Computed values

| compound | symmetry | system | method | remark | result |
|---|---|---|---|---|---|
| tetragonal-phase (P4mm) KNbO3(001) with SrO-terminated SrMoO3(001) top and bottom contacts shorted together | - | 17 cation planes thick, ending in NbO2, cubic perovskite SrMoO3 strained to fit the film, started as one domain, polarity named as it started, at the interface that the polarization points toward | r²SCAN+rVV10 | not checked against measurements; the film split into two opposed domains, so its polarization and field are only means | film–electrode spacing, measured from the outermost cations to the first electrode plane 2.06 Å; vertical buckling in the electrode's terminating layer at the interface 0.03 Å; Q_Bader/A of the electrode's nearer half 1.28 e/nm²; average Bader charge of the film's outermost O atoms -1.30 e; height of the film's outermost O atom relative to its last cation plane 0.19 Å |
| the gas-phase addition VOCl3 + SiH2Cl2 → V(SiH2ClO)Cl4 | - | - | ωB97M-V//ωB97X-D3(BJ) | - | Eckart transmission coefficient for the highest-energy transition state at 100 °C 1; Eckart transmission coefficient for the highest-energy transition state at 200 °C 1; Eckart transmission coefficient for the highest-energy transition state at 300 °C 1; Eckart transmission coefficient for the highest-energy transition state at 400 °C 1 |
| H2* → 2 H* on aluminum/cobalt-terminated CoAl(110) precovered with 7.7 chlorine atoms per square nanometre | - | 0.91 nm² cell | RPBE//rev-vdW-DF2 | it may split as it lands; the program warned about an electronic state | activation energy (Ea) relative to the adsorbed reactant state 1.41 eV |
| cubic boron nitride | - | pair made of a substitutional Mg impurity at the B site and a substitutional Si impurity at the B site, charge 0 | r2SCAN | such values missed their lab check, which had only other elements | B 1s EB(defective) − EB(pristine) in the initial-state picture for an atom 2.9 Å from the defect centre -0.16 eV; initial-state B 1s BE shift vs. pristine bulk (2-atom average, 3.4 Å from defect center, 3rd highest value of 3 site types there) -0.26 eV; B 1s binding-energy shift from the defect-free crystal in the initial-state approximation (average of 2 atoms 3.4 Å from the defect center, 2nd highest shift of 3 distinct groups at that distance) -0.19 eV; initial-state B 1s core-level binding energy shift relative to pristine bulk, averaged over 2 atoms at 3.4 Å from the defect center (highest value among 3 inequivalent site types at that distance) 0.39 eV; B 1s EB(defective) − EB(pristine) in the initial-state picture for an atom 3.8 Å from the defect centre -0.25 eV; B 1s EB(defective) − EB(pristine) in the initial-state picture for an atom 3.9 Å from the defect centre 0.30 eV |
| O vacancy near the interface of amorphous SiO2 on monolayer MoS2 | - | 1.8 Å into the amorphous SiO2 from interface 1 | HSE06+D3(BJ) | one site in one model; shallow levels aren't counted; includes a wider rearrangement of the stack | most stable charge state for EF at the valence band maximum of monolayer MoS2 2 e; ground-state defect charge q with εF at the monolayer MoS2 conduction-band minimum 0.00 e |
| Si0.5Ge0.5(100) in which every dimer has its Si capped by OH and its Ge by H, on alternate sides of the row | - | etch step (*GeH)(*Si)2Si(OH) + HBr(g) → (*GeH)(*Si)SiBr(OH) + *SiH (HBr breaking the Si-Si back bond), at a site where one Si atom starts bonded to O at 1.66, Si at 2.35, Si at 2.37, Ge at 2.47 Å, 1.22 nm² cell | RPBE//r²SCAN+rVV10 | r2SCAN+rVV10 missed its lab check on barriers; a lower path may exist; one random arrangement of the alloy; other bonds change too | activation barrier relative to the adsorbed state 1.53 eV; ΔETS (relative to the separated reactants) 1.45 eV; transition-state energy relative to the final state, ETS − EFS 1.40 eV |
| NiSi2 | Fm-3m | added Ge atom, having taken the site of one Si, which it pushed off | PBEsol | not checked against measurements; a lower pair with a displaced host atom isn't counted; the real crystal may never be dilute in its defects; may not be converged with the cell's size | E_f − E_f,min for Ge sites, Ni-rich limit bounded by zero native defect formation energy 4.01 eV; E_f − E_f,min for Ge sites, Si-rich limit bounded by zero native defect formation energy 3.31 eV; defect formation energy relative to the lowest-energy Ge site, with chemical potentials halfway between their extremes 3.66 eV |
| Si dangling bond backed by three C near the nitrided SiO2/4H-SiC interface on the polar faces | - | 0.7 Å into the 4H-SiC from interface 1, the Si face, (0001), of 4H-SiC against nitrided SiO2, total charge 0, reaction: Si• + NH3 → Si-NH2 + H | r²SCAN+rVV10 | one path at one site in one model; the bonds that change differ from those named; not checked against measurements | back-reaction barrier, Eb,rev 0.30 eV |
| amorphous In-Ga-Zn oxide (In:Ga:Zn = 2:1:2) | - | O atom (bonded to 3 In; 3.06 Å from the defect) at an O vacancy holding one H (charge -1; as H on metal; the missing O was bonded to 2 In and 1 Ga; nearest metals Ga at 1.6 Å, In at 1.6 Å, In at 2.8 Å, Ga at 3.2 Å and Zn at 3.5 Å) | r2SCAN | not checked against measurements; a learned potential made the glass; it may ionize in a larger cell; metals trap two of the electrons, and in HSE06 such forms are almost never as stable as charge +1; without the cell's charged background, about 0.2 eV higher per unit of positive charge; with the core hole its sign may differ | initial-state ΔBE(O 1s) vs. the O mean in the defect-free film 0.04 eV; change in the atom's initial-state O 1s binding energy on introducing the defect 0.37 eV |
| clean (10-10) facet of GaN | - | ordered monolayer of the phosphonic acid C12H24F3O3P (R-PO(OH)2 → RPO3H* + H*, R = 12,12,12-trifluorododecyl, H* on a surface anion), 4.06 molecules per nm², 2 per cell | rev-vdW-DF2 | this kind of calculation missed its lab check; such tilts were far too large; protons moved, so the layer isn't quite the equation's product | mean chain tilt from the substrate normal 43 degrees |
| 2H-stacked MoS2 (P63/mmc) in which vanadium substitutes for 3.12% of the molybdenum atoms (impurity density 5.8×10²⁰ cm⁻³) | - | bulk layered crystal, periodic array of neutral dopants, at the undoped r2SCAN+rVV10 lattice, no spin-orbit coupling | LAK on r²SCAN+rVV10 geometries | not checked against measurements | M_rms·V_cell for dopant scattering of holes (q = 0.57 Å⁻¹, states 0.48 eV from Ev) 91 eV Å³ |
| the gas-phase ion-pair formation e⁻ + Y(NMe2)2(OH) → Y(NMe2)(OH)⁺ + NMe2⁻ + e⁻ | - | - | CCSD(T)//ωB97X-D3(BJ) | not checked against measurements | 0 K thermochemical limit for the reaction 8.46 eV |
| aluminium nitride | - | pair made of a substitutional Sc impurity at the Al site and a substitutional Sc impurity at the Al site, charge 0, atom: N with 2 Al at 1.85 to 1.86 Å and 2 Sc at 2.03 to 2.06 Å, 2.0 Å from the defect | r2SCAN | - | net Bader charge on N in the ground state -2.10 e; change in N Bader charge relative to the perfect crystal 0.30 e |
| amorphous SiO2 between TaN(001) electrodes with 4.0 more O per nm² | - | O atom (bonded to 1 Si at 1.60 Å and 1 Ta at 1.88 Å with an angle of 176°; 3.1 Å from the defect's centre; 1.8 Å into the amorphous SiO2 from the electrode's outer plane) at O on N's site (in the electrode's outer plane) in a stack | r²SCAN ΔSCF | atoms' shifts narrowly missed their lab check; one small model of the interface | O 1s chemical shift relative to the same atom in the absence of the defect 0.20 eV |
| p(2×2)-O/Ir(111) (0.25 ML, fcc hollow) | - | Ga atom (in Cl2Ga; bonded to 2 Cl, and to 2 Ir of the surface) of reacted GaCl3 (split into Cl2Ga (on Ir) and Cl (on Ir)), coverage 0.98 per nm² | r²SCAN+rVV10 | other products may be lower | shortest Ga-Cl bond distance 2.10 Å; max. Ga-Cl bond distance 2.35 Å; d_min(Ga_ads–Ir_surf) 2.49 Å; Ga-Ir bond length to surface (max) 2.51 Å; height z (z = 0 at the top heavy atom of the adsorbate-free surface) 0.9 Å |
| alpha-quartz SiO2 | P3221 | Mg on Si's site next to interstitial Li, in its lowest form at each charge | HSE06 | the spin is unsure; the supercell may bias an open shell's anisotropy; not checked against measurements | lowest of the three principal elastic dipole components, charge +1, Fermi level pinned to the VBM (positive = lattice dilation) 0.5 eV; middle of the three eigenvalues of the elastic dipole P, charge state q = +1, Fermi level pinned at the VBM, P > 0 for expansion 2.9 eV; largest elastic dipole eigenvalue at charge +1, Fermi energy at the valence-band maximum (positive if the lattice expands) 8.8 eV |
| gallium monoarsenide | - | substitutional Mo impurity at the Ga site, charge -1 | r2SCAN | such values missed their lab check; one k-point can split like atoms by about 0.3 eV | initial-state As 3d core-level binding-energy shift relative to the perfect crystal, averaged over 4 atoms 2.4 Å from the defect center -0.54 eV |
| Y,Mo-codoped polar orthorhombic ZrO2 (Pca2₁) with 6.25% Y and 3.12% Mo on the cation sites | - | stress-free, one quasi-random Zr29Y2MoO64 cell, single domain, axis 1 the long one and 3 along the polarization as counted from fluorite | HSE06 | not checked against measurements | stiffness matrix element C44 81 GPa; stiffness matrix element C55 65 GPa; stiffness matrix element C66 104 GPa |
| B penetration into RuAl(110) (Al/Ru termination) | - | 1.3 B atoms/nm², from its most stable site on the surface to that up to 2.15 Å deep | RPBE on rescaled rev-vdW-DF2 geometries | not checked against measurements | overall ΔE‡ (no ZPE correction) 0.84 eV |
| 3C-carborundum | F-43m | substitutional Sc impurity at the Si site, net spin 0 μB at charge +1 and 1 μB at charge 0 | DD-r²SCAN | the spin is unsure; may be a broken-symmetry spin state | donor level (+/0) above Ev 0.21 eV; donor level (+/0) below Ec 2.39 eV |
| an N dangling bond (backed by two Si) near the interface of Si2N2O on Si(001) | - | 0.9 Å into the amorphous Si2N2O from interface 1, total charge +1, reaction: N-H → bare N + H in a nearby bond | r²SCAN + transition-state theory with a kT/h prefactor | one path at one site in one model; not checked against measurements | log10 of the ZPE-corrected reverse rate constant in s⁻¹ at 125 °C 6.8; log10 of the ZPE-corrected reverse rate constant in s⁻¹ at 400 °C 9.5 |
| Co(CO)3(NO) adsorbed on Si-terminated CoSi2(111) precovered with 5.4 I per nm² | - | 1.12 nm² cell | rev-vdW-DF2 | - | d_max(Co-C) within the adsorbate 1.80 Å; r(C–O) within the adsorbate 1.15 Å; r(Co–N) within the adsorbate 1.65 Å; r(N–O) within the adsorbate 1.16 Å |
| amorphous oxide of In and Zn in the atomic ratio 5:1 | - | O atom (bonded to 4 In; 3.48 Å from the defect) at interstitial H (charge +1; as a hydroxyl; nearest metals In at 2.6 Å, In at 2.7 Å, In at 2.7 Å, In at 2.8 Å and In at 2.8 Å) | LAK on r²SCAN geometries | such values missed their lab check; a learned potential made the glass; the sign means little, as η is near 1 | electric quadrupole coupling constant C_Q of the O-17 nucleus -1.75 MHz |
| hydrogen-terminated silicon (110) with one Si-H bond per top-layer atom | - | etch step H2O2(g) → H2O (near the surface, with no covalent bond to it) + O (on the site's own Si and its neighbour Si), with the surface's Si-Si (the named bond) parted (the first reaction of H2O2 near the Si-Si chain bond of (*Si)(*SiH)2SiF), 1.25 nm² cell | HSE06-D3(BJ)//r²SCAN+rVV10 | not checked against measurements | ΔE_ads prior to reaction (< 0 when bound) -0.23 eV; energy change on forming the product from the separated reactants -4.96 eV |
| clean m-HfO2(-111) | - | Cl atom (bonded to 2 Hf of the surface) of reacted PCl3 (split into Cl2P (on Hf and O) and Cl (on Hf)), coverage 0.76 per nm² | PBEsol ΔSCF on r²SCAN+rVV10 geometries | its lab check passed, but had no case like this; other products may be lower | Cl 2p3/2 core ionization energy (relative to the vacuum level of the surface with no adsorbate, calibrated using one experimental peak) 203.58 eV |
| bare Ni(111) | - | ordered monolayer of the carboxylic acid C12H25NO2 (R-COOH → RCOO* + ½ H2, R = 11-aminoundecyl), 3.85 molecules per nm², 1 per cell | BEEF-vdW on rev-vdW-DF2 geometries | not checked against measurements; uncertain by about 0.2 μB | FM slab spin moment difference, coated minus uncoated 0.1 μB per molecule |
| hafnium zirconate | Pc | pair made of a substitutional Sc impurity at the Hf site and a substitutional Sr impurity at the Hf site, polar orthorhombic phase, Hf and Zr in alternate (001) planes, charge -1, atom: O with 1 O at 1.49 Å, 1 Sc at 2.12 Å, 1 Zr at 2.16 Å and 1 Sr at 2.53 Å, 2.1 Å from the defect | HSE06 ΔSCF on r²SCAN geometries | such values missed their lab check | O 1s XPS chemical shift vs. the equivalent site in the defect-free crystal 3.08 eV; O 1s core-level shift with respect to the site-averaged pristine bulk value 2.84 eV |
| bond scission of adsorbed CH2C(O)CHC(O)O that gives CHC(O)CHC(O)O* and H* on rhodium (100) | - | - | r²SCAN+rVV10//rev-vdW-DF2 | the same calculation in rev-vdW-DF2 missed its lab check | activation energy (Ea) relative to the adsorbed reactant state 0.83 eV |
| amorphous oxide of Ga and Zn in the atomic ratio 5:1 | - | Ga atom (bonded to 4 O; 3.86 Å from the defect) at interstitial H (charge -1; as H on metal; nearest metals Ga at 1.6 Å, Zn at 2.0 Å, Ga at 3.1 Å, Zn at 3.1 Å and Zn at 3.2 Å) | HSE06 on r²SCAN geometries | such values missed their lab check; a learned potential made the glass; usually not the lowest form at this charge; includes a lasting rearrangement of the glass | ⁷¹Ga quadrupolar coupling constant C_Q 23.7 MHz |
| gaseous MoSF2 | - | name: difluorosulfidomolybdenum | binary-encounter-Bethe (BEB) theory on Hartree-Fock orbitals with an ωB97M-V threshold | not checked against measurements | total cross section for ionization by electron impact at 10 eV 0.0239 Å²; total cross section for ionization by electron impact at 12 eV 0.175 Å² |
| Zn2SnO4 (P4122) with Hf on 6.25% of the Sn sites (7.7×10²⁰ cm⁻³) | - | periodic array of neutral dopants, at the undoped r2SCAN lattice, no spin-orbit coupling | r2SCAN | the same calculation in HSE06 missed its lab check | computed change in the gap between the host-like VBM and CBM on doping 0.079 eV |
| carbon | Fd-3m | pair made of a Be substitutional and a Sn substitutional, charge 0, atom: C with 3 C at 1.52 to 1.56 Å, 1 Be at 1.66 Å and 1 Sn at 2.30 Å, 1.7 Å from the defect | HSE06 ΔSCF on r²SCAN geometries | such values missed their lab check; one k-point can split like atoms by about 0.3 eV | C 1s core-level binding energy shift from the defect-free crystal -1.22 eV |